{"formula": "(10-10) SrNi2F6 surface", "sg": "P-31m", "case": "Ni-terminated, with 2 F beneath, from the bulk band edges", "xc": "hybrid DFT (HSE06)", "electron affinity χ [eV]": 1.92}
{"formula": "(10-11) AuCrS2 surface", "sg": "R-3m", "case": "terminated by half a layer of Cr, with S beneath, from the bulk band edges", "xc": "DFT (r2SCAN)", "electron affinity χ [eV]": 3.39}
{"formula": "(011) SbAsO4 surface", "sg": "P21/m", "case": "terminated by half a layer of O, with AsO, half a layer of O and Sb beneath, from the bulk band edges", "xc": "hybrid DFT (HSE06)", "electron affinity χ [eV]": 4.62}
{"formula": "(01-15) palmierite-type strontium orthovanadate surface", "case": "O-terminated, with 2 O beneath, from the bulk band edges", "xc": "DFT (r2SCAN)", "electron affinity χ [eV]": 2.71}
{"formula": "iridarsenite (iridium diarsenide)", "case": "(010) facet, As-terminated, with Ir beneath, from the bulk band edges", "xc": "DFT (r2SCAN)", "electron affinity χ [eV]": 4.69}
{"formula": "(110) SrAlNbO5 surface", "sg": "C2/c", "case": "Al-terminated, with O beneath, from the bulk band edges", "xc": "hybrid DFT (HSE06)", "electron affinity χ [eV]": 4.75}
{"formula": "(112) ordered MgSe0.2S0.8 surface", "sg": "I4/mmm", "case": "terminated by half a layer of MgSe, with MgS beneath, from the bulk band edges", "xc": "hybrid DFT (HSE06)", "electron affinity χ [eV]": 2.36}
{"formula": "(210) ordered Ga0.75Al0.25Sb surface", "sg": "P-43m", "case": "terminated by half a layer of Sb, with GaAl beneath, from the bulk band edges", "xc": "hybrid DFT (HSE06)", "electron affinity χ [eV]": 3.67}
{"formula": "(010) Sm2Ta2O7Cl2 surface", "sg": "C2/m", "case": "Sm2Ta2O7Cl2-terminated, with Sm2Ta2O7Cl2 beneath, from the bulk band edges", "xc": "hybrid DFT (HSE06)", "remark": "4f levels left out", "electron affinity χ [eV]": 2.72}
{"formula": "(011) Pd(SeO3)2 surface", "sg": "P21/c", "case": "O-terminated, with Se and O beneath, from the bulk band edges", "xc": "DFT (r2SCAN)", "electron affinity χ [eV]": 6.91}
{"formula": "(10-10) Eu4OBr6 surface", "sg": "P63mc", "case": "Br-terminated, with 2 Br beneath, from the bulk band edges", "xc": "r2SCAN+rVV10", "electron affinity χ [eV]": 2.17}
{"formula": "(100) bismuth silicon oxide surface", "sg": "I23", "case": "terminated by 2 O, with Bi2O2 beneath, from the bulk band edges", "xc": "hybrid DFT (HSE06)", "electron affinity χ [eV]": 2.81}
{"formula": "(013) ZnIn3AsTe4 surface", "sg": "P1", "case": "InTe2-terminated, with ZnIn2AsTe beneath, from the bulk band edges", "xc": "hybrid DFT (HSE06)", "electron affinity χ [eV]": 4.18}
{"formula": "(001) LaBi2O4I surface", "sg": "P4/mmm", "case": "terminated by half a layer of I, with Bi beneath, from the bulk band edges", "xc": "hybrid DFT (HSE06)", "electron affinity χ [eV]": 5.25}
{"formula": "Ba2ZnF6", "sg": "Cmce", "case": "(311) surface, ending in half a plane of F over 2 F and 2 F, from the bulk band edges", "xc": "DFT (r2SCAN)", "electron affinity χ [eV]": 1.59}
{"formula": "(01-12) Sr2Zr7O16 surface", "sg": "R-3", "case": "O-terminated, with O, O, Zr and Sr beneath, from the bulk band edges", "xc": "DFT (r2SCAN)", "electron affinity χ [eV]": 2.58}
{"formula": "(001) hydrogen iodate surface", "sg": "P212121", "case": "O-terminated, with O beneath, from the bulk band edges", "xc": "hybrid DFT (HSE06)", "electron affinity χ [eV]": 5.31}
{"formula": "(010) YAlS3 surface", "sg": "Pnma", "case": "terminated by half a layer of Al, with S beneath, from the bulk band edges", "xc": "DFT (r2SCAN)", "electron affinity χ [eV]": 3.34}
{"formula": "(110) CuCd2GaTe4 surface", "sg": "I-42m", "case": "CuGaTe2-terminated, with Cd2Te2 beneath, from the bulk band edges", "xc": "hybrid DFT (HSE06)", "electron affinity χ [eV]": 4.09}
{"formula": "(010) ZnCoP2O7 surface", "sg": "P21/c", "case": "Zn-terminated, with Co beneath, from the bulk band edges", "xc": "hybrid DFT (HSE06)", "electron affinity χ [eV]": 2.34}
{"formula": "(010) bismuth vanadium tetraoxide surface", "sg": "Pbcn", "case": "terminated by 2 O, with Bi beneath, from the bulk band edges", "xc": "hybrid DFT (HSE06)", "electron affinity χ [eV]": 4.45}
{"formula": "(101) stannite-type AZTS surface", "case": "terminated by half a layer of Zn, with S beneath, from the bulk band edges", "xc": "DFT (r2SCAN)", "electron affinity χ [eV]": 5.03}
{"formula": "(010) Bi3GaS6 surface", "sg": "Cmc21", "case": "terminated by 2 S, with S and 3 Bi beneath, from the bulk band edges", "xc": "hybrid DFT (HSE06)", "electron affinity χ [eV]": 4.52}
{"formula": "(100) Cu2InAlSeS3 surface", "sg": "P1", "case": "Cu-terminated, with S beneath, from the bulk band edges", "xc": "hybrid DFT (HSE06)", "electron affinity χ [eV]": 4.15}